{"compound": "La2YLuO6", "space_group": "P3m1", "system": "+0.5% uniaxial strain along [0001]", "method": "AM05", "theoretical lowest direct band-gap energy E_dir [eV]": 4.199}
{"compound": "FeMg3S8 (iron magnesium sulfide)", "space_group": "R-3", "method": "GGA-PBEsol", "ρ_calc [g/cm³]": 3.171, "avg. NN distance rNN [Å]": 2.231, "a-axis lattice constant [Å]": 8.275, "length of lattice vector c [Å]": 10.20, "average Mg-site bond length (6 nearest neighbors) [Å]": 2.543}
{"compound": "intermetallic Fe2CoPt", "space_group": "Cmcm", "system": "+3% shear, axes [010] and [100]", "method": "LDA", "magnetic moment per atom [μ_B/atom]": 1.83}
{"compound": "ZrTi3NbN5 (zirconium titanium niobium nitride)", "space_group": "I4mm", "system": "ε_biax = +1.2% in the (001) plane", "method": "rev-vdW-DF2", "mean density of states in a window of roughly ±0.2 eV centred on EF [states/eV per atom]": 0.415, "strain energy [meV atom⁻¹]": 5.991, "average in-plane normal stress (+ tensile, − compressive) [GPa]": 7.352}
{"compound": "NbMo2CN2", "space_group": "P-6m2", "method": "GGA-PBEsol", "ρλ along the c-axis [10⁻¹⁶ Ω m²]": 16.42}
{"compound": "MnFe2", "space_group": "P-3m1", "system": "-0.75% biaxial strain in the (10-10) plane", "method": "GGA-PBE", "mean density of states in a window of roughly ±0.2 eV centred on EF [states/eV per atom]": 1.191, "Fermi velocity averaged over the Fermi surface [10⁵ m/s]": 2.828, "spin polarization near the Fermi level [%]": 50.69, "max. atomic spin moment ms [μ_B]": 2.090, "strain energy [meV atom⁻¹]": 1.682, "average in-plane normal stress (+ tensile, − compressive) [GPa]": -3.050}
{"compound": "SnC2O6", "space_group": "C2", "method": "CHGNet 0.3.0 (machine-learned potential)", "volume [Å³ per atom]": 10.6}
{"compound": "InBiNF", "space_group": "P3m1", "method": "PBE+D3(BJ)", "formation energy [eV atom⁻¹]": -0.70}
{"compound": "Li4CuF5 (lithium copper fluoride)", "space_group": "I4/mmm", "method": "SevenNet-l3i5 (machine-learned potential)", "lowest ω_opt(Γ) (< 0 if imaginary) [1/cm]": -118.8}
{"compound": "HfSSe", "space_group": "C2/m", "system": "+3.6% shear, axes [010] and [100]", "method": "optB86b-vdW", "remark": "doubtful: the gap is so narrow that the bands may be inverted", "CBM effective mass [m0]": 0.40}
{"compound": "ordered GeSe0.75S0.25", "space_group": "P-1", "method": "PET-MAD-S 1.6 (machine-learned potential)", "remark": "doubtful: it includes the strain energy of another functional's geometry", "energy per atom referenced to the Pm atomic arrangement [meV atom⁻¹]": -1.003}
{"compound": "CuAu-ordered GaSb0.5As0.5", "space_group": "P-4m2", "system": "ε_biax = +0.8% in the (110) plane", "method": "MACE-MPA-0 (machine-learned potential)", "volume [Å³ per atom]": 26.9}
{"compound": "aluminum nitride", "space_group": "P-6m2", "method": "PET-MAD-S 1.6 (machine-learned potential)", "E − E_rocksalt [meV atom⁻¹]": 597.5}
{"compound": "Zr3CN2", "space_group": "Immm", "system": "+3.6% shear strain between [001] and [010]", "method": "r²SCAN", "avg. NN distance rNN [Å]": 2.304, "d_min(N–first shell) [Å]": 2.306, "maximum distance from N to its first-shell neighbors [Å]": 2.345}
{"compound": "CrBi2S2Te2", "system": "sheet, +3% biaxial strain in its plane", "method": "GGA-PBEsol", "remark": "doubtful", "work function [eV]": 4.28}
{"compound": "SbNbC2", "space_group": "R3m", "method": "LDA", "direction-averaged hole mass mh (harmonic mean) [m0]": 0.497}
{"compound": "alpha-B", "space_group": "R-3m", "method": "GGA-PBEsol", "theoretical lowest direct band-gap energy E_dir [eV]": 1.671, "experiment": "B (amorphous): smallest direct gap = 2.08 eV (298 K, onset of direct absorption, tentative assignment, 0.37 um film, optical absorption)"}
{"compound": "B1 sodium bromide", "system": "P = 1.5 GPa", "method": "r²SCAN", "CBM effective mass [m0]": 0.32}
{"compound": "BaTa3O6 (barium tantalum oxide)", "space_group": "R3m", "method": "GGA-PBE", "formation energy [eV atom⁻¹]": -2.18}
{"compound": "Y2InN3", "space_group": "P-3m1", "method": "PET-OMat-S (machine-learned potential)", "volume [Å³ per atom]": 14.1}
{"compound": "lithium sulfide", "space_group": "Fm-3m", "system": "cell parameters taken from Li2Se", "method": "PET-OMAD-S+D3(BJ) (machine-learned potential)", "GH [GPa]": 25.05, "Young's modulus (Voigt–Reuss–Hill average) [GPa]": 57.01, "stiffness matrix element C11 [GPa]": 62.24, "stiffness matrix element C12 [GPa]": 8.25, "stiffness matrix element C44 [GPa]": 23.83, "νH": 0.138}
{"compound": "InSb3Se2Te4", "space_group": "Cm", "method": "MACE-MPA-0+D3(BJ) (machine-learned potential)", "formation energy [eV atom⁻¹]": -0.22}
{"compound": "KScTi2O6", "space_group": "Amm2", "method": "r2SCAN+D3(BJ)", "remark": "doubtful: it includes the strain energy of another functional's geometry", "formation energy [eV atom⁻¹]": -3.21}
{"compound": "Ti2Ni2InP", "space_group": "R3m", "method": "GGA-PBE", "volume [Å³ per atom]": 15.7}
{"compound": "ordered AlP0.5As0.5", "space_group": "R3m", "method": "LDA", "formation energy [eV atom⁻¹]": -0.53}
{"compound": "BaMgF2Cl2", "space_group": "Cm", "method": "r²SCAN", "CBM effective mass [m0]": 0.95}
{"compound": "lanthanum cobaltite", "space_group": "Imma", "method": "GGA-PBEsol", "a-axis lattice constant [Å]": 5.326, "b-axis lattice constant [Å]": 7.547, "length of lattice vector c [Å]": 5.422, "ρ_calc [g/cm³]": 7.493, "avg. NN distance rNN [Å]": 2.012, "experiment": "LaCoO3 (perovskite, R-3c): density = 7.3 g/cm³ (from unit-cell volume)"}
{"compound": "LaPb2NbO6 (lanthanum lead niobium oxide)", "space_group": "Pmm2", "method": "LDA", "remark": "doubtful: it includes the strain energy of another functional's geometry", "formation energy [eV atom⁻¹]": -2.47}
{"compound": "MgCdZn2S4", "space_group": "P3m1", "system": "P3m1 order with 20% unlike pairs", "method": "r²SCAN", "volume [Å³ per atom]": 21.7}
{"compound": "Ba2Co2O5 (barium cobalt oxide)", "space_group": "Ima2", "method": "PBE+U", "volume [Å³ per atom]": 15.3}
{"compound": "GaAlAsSb", "space_group": "Pmm2", "system": "-1.5% axial strain in the [100] direction", "method": "GGA-PBEsol", "volume [Å³ per atom]": 25.6}
{"compound": "CdSn2O5 (cadmium tin oxide)", "space_group": "Cmcm", "system": "ε_biax = -3% in the (001) plane", "method": "GGA-PBE", "strain energy [meV atom⁻¹]": 21.03, "average in-plane normal stress (+ tensile, − compressive) [GPa]": -7.406}